{"formula": "(2×1)-reconstructed Si(100) surface with one H per dimer atom, of which 0.8 per nm² are then replaced with F", "case": "recoil ejection of SiF from the surface, T = 0 K, supercell area 1.18 nm², one trajectory following a 8.685 eV outward normal recoil of the whole SiF species, with its Si atom 1.51 Å deeper than the topmost atom and 3 Si–Si bonds to the surface", "xc": "r²SCAN molecular dynamics", "kinetic energy of the SiF along the normal (at 8.8 fs) [eV]": 7.69, "kinetic energy of the SiF along the normal (at 19.3 fs) [eV]": 5.37, "kinetic energy of the SiF along the normal (at 31.3 fs) [eV]": 3.39, "kinetic energy of the SiF along the normal (at 44.8 fs) [eV]": 2.48, "kinetic energy of the SiF along the normal (at 61.3 fs) [eV]": 1.96, "kinetic energy of the SiF along the normal (at 80.8 fs) [eV]": 1.37}